Simulation summary

We ran r2SCAN meta-GGA on CaGaSn2 [P4/mmm] and found that its ħω_p is 6.56 eV, its v_F,rms is 9.83 ×10⁵ m/s, its ρ_0 × λ is 12.2 ×10⁻¹⁶ Ω m², its min. plasma freq. is 6.09 eV, its maximum Drude plasma frequency is 6.78 eV and its resistivity scaling figure of merit ρλ for the best axis is 11.7 ×10⁻¹⁶ Ω m².
We ran r2SCAN meta-GGA on ZrNbAu [P4/nmm] and found that its interband ε_2 averaged over 800–2500 nm is 30.
When KHBr3 [P2_1/c] is calculated with HSE06 hybrid DFT, the computed bandgap is 0.1 eV.
We ran r2SCAN meta-GGA on Zr4Bi2Sb [I-42d] and found that its Zr 4d electron count per atom (filled states) is 3.2, its Zr 4d-band center vs. E_F (occupied states) is -2.04 eV, its Bi 6s electron count per atom (filled states) is 1.6, its Bi 6s-band center vs. E_F (occupied states) is -11.81 eV, its Bi 6p electron count per atom (filled states) is 3.6 and its Bi 6p-band center vs. E_F (occupied states) is -3.47 eV.
We ran r2SCAN meta-GGA on Mg2Co2Al [Immm] and found that its slope of ln(magnetic moment) vs. ln(volume) is 1.15 and its bulk modulus of elasticity is 80.1 GPa.
When SrLaN2 [C2/m] is calculated with r2SCAN meta-GGA, the electric field gradient (EFG) V_zz at strontium nuclei is 2.65 ×10²¹ V/m², the asymmetry parameter of the electric field gradient at Sr is 0.60, the magnitude of C_Q(Sr) is 19.5 MHz, the highest nuclear quadrupole resonance frequency of strontium is 3.16 MHz, the electric field gradient (EFG) V_zz at lanthanum nuclei is -24.3 ×10²¹ V/m² and the asymmetry parameter of the electric field gradient at La is 0.31.
We ran r2SCAN+U on AgCo2GaF8 [C2/m] and found that its mean Co spin magnetic moment including the spin polarization it induces is 3 μB.
When AuSnGeAs [R3m] is calculated with r2SCAN+rVV10, the ε″ (interband, 3 eV) is 12 and the ε″ (interband, 5 eV) is 7.4.
When Cu3OF5 [P1] is calculated with r2SCAN meta-GGA, the average QTAIM atomic volume of Cu is 8.5 Å3, the average QTAIM atomic volume of O is 12.5 Å3 and the average QTAIM atomic volume of F is 12.1 Å3.
We ran r2SCAN meta-GGA on Lu3NiGa5 [P-62m] and found that its magnitude of C_Q(Ni) is 10.3 MHz and its highest nuclear quadrupole resonance frequency of nickel is 5.14 MHz.
We ran r2SCAN meta-GGA on Ca2RhCu [P2_1/m] and found that its E_form is -0.3 eV atom⁻¹.
We ran r2SCAN meta-GGA on Mg5Au6Ga [Immm] and found that its average QTAIM atomic volume of Mg is 5.7 Å3, its average QTAIM atomic volume of Au is 27.7 Å3 and its average QTAIM atomic volume of Ga is 13.7 Å3.
We ran r2SCAN meta-GGA on SrRhGa4 [Cmcm] and found that its average QTAIM atomic volume of Sr is 17.8 Å3, its average QTAIM atomic volume of Rh is 20.8 Å3 and its average QTAIM atomic volume of Ga is 19.4 Å3.
When Cu12Zn3Si [P4/mmm] is calculated with r2SCAN meta-GGA, the ε″ (interband, 0.5 eV) is 93, the ε″ (interband, 0.75 eV) is 35, the ε″ (interband, 1 eV) is 13, the ε″ (interband, 1.25 eV) is 11, the ε″ (interband, 1.5 eV) is 7.2 and the ε″ (interband, 2 eV) is 5.3.
We ran r2SCAN meta-GGA on La2Pd2Ga [P4/mbm] and found that its Pd–Pd nearest-neighbor distance is 2.80 angstrom, its shortest La–Pd bond length is 2.88 angstrom and its shortest Pd–Ga bond length is 3.04 angstrom.
When Ir2FeAl [Fm-3m] is calculated with r2SCAN meta-GGA, the ε″ (interband, 3 eV) is 20 and the ε″ (interband, 5 eV) is 8.4.
We ran r2SCAN+U on Ni7(TeO3)6Cl2 [R-3] and found that its Néel temperature T_N is 15 K, its MFA critical temperature T_c is 22 K, its Weiss constant θ is 3.1 K, its width of the magnon spectrum is 8.9 meV, its maximum magnon velocity is 1.8 km/s and its slowest spin-wave velocity v_sw is 1.4 km/s.
When NiIrF6 [R-3] is calculated with r2SCAN+U, the Pugh ratio (K/G) is 1.47, the v_l is 3.68 km/s, the transverse sound velocity is 2.20 km/s, the Debye sound velocity v_D is 2.43 km/s, the Debye temperature θ_D is 316 K and the minimal lattice thermal conductivity (k_min) is 0.85 W/(m·K).
When Sr3MnBr8 [C222] is calculated with r2SCAN+U+rVV10, the effective mass of electrons along the crystallographic c axis is 0.61 m_e, the m_e* along a is 0.87 m_e and the electron effective mass along [010] is 0.91 m_e.
We ran r2SCAN meta-GGA on Mg2Rh3Si [Cmmm] and found that its ε″ (interband, 3 eV) is 11 and its ε″ (interband, 5 eV) is 6.5.
When La2OSeF2 [P6_3/m] is calculated with r2SCAN meta-GGA, the hole effective mass in the ab plane is 6.8 m_e and the hole effective mass along [001] is 0.86 m_e.
We ran HSE06 hybrid DFT on GeSi15 [P1] and found that its computed bandgap is 1.1 eV.
We ran r2SCAN shifted to the HSE06 gap on KLiCu2Se2 [P-3m1] and found that its computed E_onset − E_g is 0.02 eV, its direct absorption edge (α = 10 μm⁻¹) is 2.29 eV, its coefficient of direct absorption for 589 nm light is 4.7 per μm and its ideal solar cell efficiency η (thickness L = 0.5 μm, direct absorption) is 31.0 %.
We ran r2SCAN meta-GGA on PdPtAgAl [P4mm] and found that its Pd 4d PDOS at E_F (states/eV/Pd atom) is 0.17, its Pt 5d PDOS at E_F (states/eV/Pt atom) is 0.19, its Ag 4d PDOS at E_F (states/eV/Ag atom) is 0.052 and its Al 3p PDOS at E_F (states/eV/Al atom) is 0.28.
When Pt5TlP [P4/mmm] is calculated with r2SCAN meta-GGA, the electric field gradient (EFG) V_zz at thallium nuclei is 8.96 ×10²¹ V/m², the asymmetry parameter of the electric field gradient at Tl is 0.00, the electric field gradient (EFG) V_zz at phosphorus nuclei is 0.62 ×10²¹ V/m² and the asymmetry parameter of the electric field gradient at P is 0.00.
We ran r2SCAN meta-GGA on Mg5Zn4Sn [P4/mmm] and found that its average net Bader charge per Mg atom is 1.53 e, its average net Bader charge per Zn atom is -1.61 e and its average net Bader charge per Sn atom is -1.20 e.
We ran r2SCAN meta-GGA on ZrTiPd [I4mm] and found that its ε″ (interband, 0.5 eV) is 35, its ε″ (interband, 0.75 eV) is 45, its ε″ (interband, 1 eV) is 47, its ε″ (interband, 1.25 eV) is 33, its ε″ (interband, 1.5 eV) is 37 and its ε″ (interband, 2 eV) is 31.
When C4O2SCl4 [C2/c] is calculated with r2SCAN+rVV10, the CBM effective mass is 5.40 m_e.
When the Mössbauer signal from 119Sn nuclei in Nb12MoSn3 [Pmmm] is calculated with r2SCAN meta-GGA, the average isomer shift relative to CaSnO3 or SnO2 is 1.42 mm/s.
When Y4Se5S [C2/m] is calculated with r2SCAN+rVV10, the energy spacing of the two uppermost valence bands is 0.25 eV.
When LaYIr4 [F-43m] is calculated with r2SCAN meta-GGA, the computed E_gap with SO coupling is 0.00 eV.
We ran r2SCAN meta-GGA on BaB2S6 [Cmce] and found that its hole effective mass along [001] is 0.73 m_e, its hole effective mass along the a axis is 0.85 m_e and its hole effective mass along [010] is 1.9 m_e.